{"formula": "VZrN2", "sg": "P3m1, no. 156", "case": "at the lattice parameters of NbVN2", "xc": "PW91", "near-Fermi-level density of states (DOS, window half-width ≈ 0.2 eV) [states/eV per atom]": 0.762, "mean magnitude of the group velocity on the Fermi surface [10⁵ m/s]": 2.555}
{"formula": "SiAl5", "sg": "C2/m, no. 12", "case": "at the lattice parameters of GaAl5", "xc": "optB88-vdW", "remark": "doubtful", "near-Fermi-level density of states (DOS, window half-width ≈ 0.2 eV) [states/eV per atom]": 0.435}
{"formula": "copper gallium oxide", "sg": "Cmmm, no. 65", "xc": "WC", "remark": "doubtful", "near-Fermi-level density of states (DOS, window half-width ≈ 0.2 eV) [states/eV per atom]": 0.270}
{"formula": "CaTaO3", "sg": "Pm-3m", "xc": "WC", "near-Fermi-level density of states (DOS, window half-width ≈ 0.2 eV) [states/eV per atom]": 0.228}